HfZrZn4 (space group Immm), (100) surface, 6.4 Å film by r²SCAN+SOC → work function φ 4.47 eV
rhombohedral Gd$_2$CCl (space group R$\bar{3}$m, no. 166), (11$\bar{2}$0) facet, 5.5 Å thick layer by r2SCAN → work function φ 2.80 eV
ZrTa5Mo6 (space group Immm), (001) surface, 20.4 Å film by PBEsol → work function φ 4.75 eV
trigonal ScPd$_2$In$_2$ (space group P$\bar{3}$m1, no. 164), (10$\bar{1}$0) facet, 11.8 Å thick layer by r2SCAN → work function φ 4.49 eV